Within DD-r2SCAN, a Lu dopant on a Hf site (LuHf) in monoclinic HfO₂ (space group P2₁/c, No. 14) (M_tot = 1 μ_B at q = 0, M_tot = 0 μ_B at q = -1) (remark: the same atoms are lower as another defect; such values missed their lab check) is found to have a photon energy of vertical emission on electron capture at charge 0, if radiative of 4.26 eV.
Within RPBE//PBE0-D3(BJ), the gas-phase reaction SiCl3OC(CH3)(CHC(CH3)(O)) → CH3C(O)CHCCH2 + SiCl3OH (remark: not checked against measurements) is found to have a molar reaction enthalpy at 298 K of 70.0 kJ mol⁻¹.
Within unimolecular rate theory on CCSD(T)//PBE0-D3(BJ), gaseous Mo((CH3)3CN)2Cl2 (10 Pa partial pressure, N₂ buffer gas at 100 Pa) (remark: the same calculation in ωB97M-V missed its lab check on main-group rates) is found to have a decadic logarithm of the maximum total rate coefficient for single-step unimolecular decomposition in s⁻¹ at 100 °C of -18.0, a decadic logarithm of the maximum total rate coefficient for single-step unimolecular decomposition in s⁻¹ at 200 °C of -10.0, a decadic logarithm of the maximum total rate coefficient for single-step unimolecular decomposition in s⁻¹ at 300 °C of -4.7, a decadic logarithm of the maximum total rate coefficient for single-step unimolecular decomposition in s⁻¹ at 400 °C of -1.0 and a T at which k_uni,max = 0.01 s⁻¹ (upper bound, all one-step unimolecular decomposition channels) of 370 °C.
AlRu (space group Pm-3m, No. 221) (under [110] uniaxial tensile stress) was studied in r2SCAN meta-GGA (remark: run without spin, though a magnetic state lies lower at the highest stress; past the first instability in r2SCAN), where its lateral strain ε_lat parallel to [001] at 32.5% axial extension equals -4.2 %.